Simulation summary

formula  symmetry  theory  result  lab value
rock-salt CsH  Fm-3m  the Bethe-Salpeter equation (on r²SCAN's bands)  total oscillator strength of the first bright exciton 3.03 per nm³; best-polarised oscillator strength of the first bright exciton 3.0 per nm³; binding energy of the lowest singlet exciton by the Bethe-Salpeter equation 0.593 eV; height of the first bright exciton above the lowest singlet 0.000 meV  -
Ba2Cd  I4/mmm  DFT (PBEsol)  coherence length without defects 1707 nm; product of λ and the phonons' mean square energy 25 meV²; London penetration depth without defects 68 nm; logarithmic mean energy of the phonons that couple 6.7 meV  -
BiInS2Cl2  P21/m  r²SCAN, averaged at 300 K  mean hole mass 2.25 mₑ  -
cubic LiPtBi  F-43m  r2SCAN meta-GGA  width of the hyperbolic range of photon energy 0.00 eV; chroma C* 30; lightness L* 84; redness a* 2; yellowness b* 30; least plasma energy over polarisations 6.49 eV  -
rhombohedral (H$_3$O)PbI$_3$  R3  r²SCAN with spin-orbit coupling  valley splitting of the valence edge in r2SCAN 0.000 meV  -
triclinic In$_3$Sn$_4$P$_3$Se$_4$  P1  r2SCAN meta-GGA  volume 27 Å³ per atom  -
triclinic Re$_3$Se$_4$Cl  P-1  r²SCAN+rVV10, averaged at 300 K  mean hole mass 0.98 mₑ  -
hexagonal NbBeC  P-6m2  r2SCAN meta-GGA  formation energy -0.2 eV per atom  -
SrPb3Bi4  Pm-3m  r2SCAN meta-GGA  volume 36 Å³ per atom  -
hexagonal ZrPtAl  P-62m  r2SCAN meta-GGA  resistivity at 300 K of a square wire 8 nm wide in r2SCAN 38.5 μΩ cm  -
trigonal Ca$_2$Ag$_2$Sn$_2$Te$_5$  P-3m1  r²SCAN+rVV10  formation energy -0.8 eV per atom  -
hexagonal Mg$_3$Hg  P6$_3$/mmc  r2SCAN meta-GGA  density 5.50 g/cm³; energy above competing phases 5 meV/atom; cohesive energy 1.56 eV/atom; states at Fermi level 0.30 per eV per atom  -
tetragonal TlBa$_2$NbO$_6$  I4/m  HSE06 hybrid DFT  theoretical least direct gap 3.76 eV  -
cubic FrMgF$_3$  Pm-3m  r2SCAN meta-GGA  density 6.53 g/cm³; energy above competing phases 99 meV/atom  -
rhombohedral Th$_2$SnPo  R3m  anisotropic Eliashberg theory in PBEsol  superconducting temperature by anisotropic Eliashberg theory 0.0 K  -
monoclinic sodium cuprate(III) (NaCuO$_2$)  C2/m  r2SCAN meta-GGA  formation energy -1.2 eV per atom  -
hexagonal dihafnium selenide (Hf$_2$Se)  P6$_3$/mmc  r²SCAN+rVV10  magnetic moment 0.0 μB per atom  -
monoclinic Li$_3$Pb$_2$Cl$_7$  C2/m  r²SCAN+rVV10  volume 21 Å³ per atom  -
hexagonal thallium(I) sulfide (Tl$_2$S)  P6$_3$mc  r2SCAN meta-GGA  density 7.70 g/cm³; energy above competing phases 6 meV/atom; cohesive energy 2.80 eV/atom  Tl2S (R-3): density = 8.39 g/cm³ (298 K), cohesive energy = 2.52 eV per atom (heats of formation)
orthorhombic lithium digermanate (Li$_2$Ge$_2$O$_5$)  Pmn2$_1$  r2SCAN meta-GGA  formation energy -2.0 eV per atom  -
orthorhombic CuSiSe$_2$Br  Pmn2$_1$  TASK  theoretical excess of the least direct gap over the band gap in TASK 0.00 eV  -
rhombohedral K$_2$Hf(BO$_3$)$_2$  R-3m  HSE06, on the structure from r²SCAN  electronic permittivity in HSE06 2.85  -
monoclinic In$_2$Te$_2$Se  Cc  r²SCAN+rVV10, averaged at 300 K  mean hole mass 0.68 mₑ  -
Ca2Pd2Zn  Immm  phonons alone in PBEsol, at 300 K  mean free path of electrons at 300 K 17.4 nm  -